Simulation summary

HSE06 predicts that a Cu dopant on a Ga site in cubic gallium antimonide (remark: an unsure finite-size correction; spin-orbit coupling matters here, and is left out; may be too deep; less sure for a partly filled d or f shell; a charge may not be stable; this method missed its lab check) has an acceptor ionization energy (0/−1) of 0.15 eV, a charge-state transition level (0/−1) under the CBM of 0.73 eV, a charge-state transition level (−1/−2) referenced to the VBM of 0.33 eV and a charge-state transition level (−1/−2) under the CBM of 0.55 eV.